Simulation summary

Formula  System  Theory  Remark  Result
defect complex of an oxygen vacancy and an added nitrogen atom near the a-HfO₂/a-SiO₂ heterointerface  distance from interface 1 into the amorphous HfO₂: 2.0 Å  HSE06 hybrid DFT  one site in one model; not checked against measurements  binding energy Eb referenced to an isolated N atom, positive for a bound state, with the defect charge unchanged at 0 6.01 eV; binding energy Eb referenced to an isolated N atom, positive for a bound state, with the defect charge unchanged at -1 9.52 eV; energy released on binding a free N atom, with the Fermi level at the conduction-band minimum of amorphous HfO₂ 8.77 eV
oxygen vacancy with incorporated nitrogen near the interface of amorphous SiO₂ on amorphous InGaZnO₄, model 2  distance from interface 2 into the amorphous InGaZnO₄: 1.3 Å  HISS  one site in one model; a lower structure may be missing; includes a wider rearrangement of the stack; an unsure charge correction; not checked against measurements  dissociation energy for release of a free N atom, EF = E_VBM of a-InGaZnO₄ 9.25 eV; Eb(N) at EF = midgap of a-InGaZnO₄ (vs. free N atom, Eb > 0 means bound) 3.92 eV
defect complex of an oxygen vacancy and an added nitrogen atom near the a-Al₂O₃/a-InGa₃Zn₂O₈ heterointerface  distance from interface 1 into the amorphous Al₂O₃: 1.2 Å  HSE06 hybrid DFT  one site in one model; a nearby site is lower; a lower state of another sort isn't counted; includes a wider rearrangement of the stack; a lower structure may be missing; the passivant doesn't stay bonded at the defect; an unsure charge correction; not checked against measurements  Eb(N) at EF = midgap of a-InGa₃Zn₂O₈ (vs. free N atom, Eb > 0 means bound) 2.48 eV